According to DFT (PBEsol), La₂RuZn₃ (R3̄m, No. 166) has an incompressibility of 88 GPa. At the DFT (r2SCAN) level, In₂GaAlAs₃P (Cm, No. 8) (remark: without LO-TO splitting) shows a top zone-centre optical mode of 352 cm^-1. According to DFT (PBEsol), Ca₂SF₂ (P3̄m1, No. 164) (sheared by +1.5% between the [0001] and [11̄00] axes) has an εs of 9. At the PET-MAD-S 1.6 (machine-learned potential) level, CsKPdCl₄ (Pmmm, No. 47) (+3% isotropic strain within the (001) plane) shows an energy relative to the unstrained structure of 4.777 meV/atom and an average in-plane normal stress (+ tensile, − compressive) of 0.725 GPa.